Computed values

Sr4Pd4Au4As4Bi3Sb [I4mm] by rVV10 (remark: doubtful: it includes the strain energy of another functional's geometry) => energy of mixing from SrPdAuAsSb and SrPdAuAsBi in the P4/nmm structure -2.029 meV/atom